Simulation summary

RbReO4 (I41/a), (001) surface, 9.7 Å film
functional: PBEsol
ionization energy: 7.6 eV

FeSeS (P21/c, no. 14), (010) face, 11.0 Å thick film
functional: r2SCAN
ionization energy: 5.1 eV

Sn2Ge3SeTe4 (R3m), (11-20) surface, 4.3 Å film
functional: r2SCAN
ionization energy: 4.9 eV

ZnSn2O3 (Pmmn, no. 59), freestanding sheet, 2 ML
functional: LDA
ionization energy: 4.7 eV

PdZrSrTe3 (P21/m, no. 11), (010) face, 8.2 Å thick film
functional: r2SCAN
ionization energy: 4.5 eV

VF3 (Pnma, no. 62), (001) face, 7.8 Å thick film
functional: HSE06
remark: doubtful: the result may owe much to the strain of another method's geometry
ionization energy: 8.1 eV

Sc2Se3 (R-3m, no. 166), freestanding sheet, 3 ML
functional: LDA
ionization energy: 6.4 eV

SnSrLi2Se4 (I-42m, no. 121), (100) face, 10.5 Å thick film
functional: rev-vdW-DF2
ionization energy: 6.3 eV

GaP (P42/mnm, no. 136), (001) face, 3.8 Å thick film
functional: HSE06
ionization energy: 6.4 eV
expt.: GaP (F-43m): ionisation energy 5.86 eV

perovskite HfSrS3, (100) face, 10.6 Å thick film
functional: HISS+SOC
ionization energy: 7.1 eV

Ga2AlN2P (Imm2), (100) surface, 10.2 Å film
functional: r2SCAN
ionization energy: 5.6 eV

AlCuTe2, neutral Te-site vacancy (VTe) (site 1 of 2) in a sheet, 36-atom simulation cell
functional: PBEsol
ionization energy: 4.6 eV

CeCuOS (P4/nmm), (100) surface, 3.8 Å film
functional: vdW-DF2
ionization energy: 3.9 eV

PbAt2 (P63mc), sheet, 4 layers
functional: HISS+SOC
ionization energy: 5.4 eV

4H-AgI (P63mc, no. 186), freestanding sheet, 4 ML
functional: LDA
ionization energy: 5.8 eV

cotunnite HfO2 (Pnma, no. 62), (010) face, 9.9 Å thick film
functional: r2SCAN
ionization energy: 7.7 eV